compound & case & functional & remark & result \\
\hline
amorphous GaZnO_x (Ga/Zn = 5/1) & Ga atom (bonded to 5 O; 3.83 Å from the defect) at an O vacancy holding two H (charge 0; as two H on metals; the missing O was bonded to 3 Ga; nearest metals Ga at 1.8 Å, Ga at 2.1 Å, Ga at 2.2 Å, Ga at 3.1 Å and Zn at 3.4 Å) & HSE06 on r2SCAN geometries & such values missed their lab check; a learned potential made the glass; the sign means little, as η is near 1 & nuclear quadrupole coupling constant C_Q of ⁷¹Ga -9.5 MHz \\
Mo((CH3)3CN)2(N(CH3)2) adsorbed on Si-terminated Mo5Si3(110) & - & r2SCAN+rVV10//rev-vdW-DF2 & the same calculation in rev-vdW-DF2 missed its lab check & formation energy relative to Mo(s), CH$_{4}$(g), NH$_{3}$(g) and H$_{2}$(g) 7.29 eV \\
solid Y(thd)3(C7H10N2) (C7H10N2 has SMILES CN(C)c1ccncc1) & molecular crystal, space group P21, 2 formula units per primitive cell, hypothetical packing copied from the Tb analogue & r2SCAN-D4//rev-vdW-DF2 & the same calculation in rev-vdW-DF2 missed its lab check on differences between like compounds & electronic sublimation energy (no vibrational corrections) 187.2 kJ/mol; sublimation enthalpy at 298 K from the static energy with a −2RT correction 182.3 kJ/mol; dispersion component (D4) of the static energy of sublimation 141.6 kJ/mol \\
Si$_{0.5}$Ge$_{0.5}$(100) fully covered by OH–Si–Ge–H dimers, with the adsorbates on alternating sides of the row & etch step (*GeH)(*Si)2Si(OH) + HF(g) + H2O(g) → (*GeH)(*Si)SiF(OH) + *SiH + H2O(g) (HF breaking the Si-Si back bond, with H2O as the proton's relay), at the Si that starts bonded to O at 1.66, Si at 2.35, Si at 2.36 and Ge at 2.47 Å, whose 2.35 Å bond breaks, 1.22 nm² cell & HSE06-D3(BJ)//r2SCAN+rVV10 & not checked against measurements; a better way to the gas may need less; one random arrangement of the alloy; other bonds change too & desorption energy E$_{des}$ of the volatile product 0.43 eV \\
amorphous Hf2Si2O5N2 & reaction Si-O + H2 → Si-H + H-O of one molecule with one Si-O bond, at one 1.61 Å bond picked for a low transition state, with the attacked Si bonded to 3 O and 1 N, and the leaving O to 1 Si and 1 Hf at an angle of 97° to the bond & PBE0-D3(BJ) on r2SCAN+rVV10 geometries & barely checked against measurements; a learned potential made the glass; other bonds change too; probably about 0.2 eV too low, to judge by coupled cluster on molecules; the search is unsure in glasses with a metal; the attacked bond doesn't fully break; a higher saddle may lie on the way & transition-state energy relative to the gas-phase molecule and pristine glass 1.23 eV \\
Cl adsorbed on clean Au(111), coverage 6.9 nm⁻² & 0.87 nm² cell & r2SCAN+rVV10 & a rebuilt layer, which a real surface needn't reach; from a provisional projection & mean ICOHP of the intact Au–Au back bonds before modification, for surface Au bonded to 1 Cl of the added atoms -0.67 eV; mean ICOHP of the intact Au–Au back bonds after modification, for surface Au bonded to 1 added Cl -0.67 eV \\
pristine Cu(111) & C atom (in C5H5Co; bonded to H, 2 C and Co; one of 5 alike) of the adsorbed product of the step Co(C5H5)(CO)* → Co(C5H5)* + CO* (earlier: CoCp(CO)2 dissociates at its bond to CO), coverage 1.14 per nm² & RPBE ΔSCF on r2SCAN+rVV10 geometries & its lab check passed, but had no case like this; may be in another magnetic state; the product may have lower forms & binding energy of the C 1s photoemission line (zero at the Fermi level, calibrated using one measured line) 283.96 eV \\
hexagonal lanthana & Al substituting for La neighboring a vacant O site, charge -1, spin 1/2, on the O site with 4 La at a mean 2.39 Å, about Cs symmetry, nucleus: La with 7 O at 2.37 to 2.81 Å, 3.91 Å from the atom with the most spin & r2SCAN on HSE06 geometries & - & site spin magnetisation (Voronoi-cell integration) 0.039 electrons \\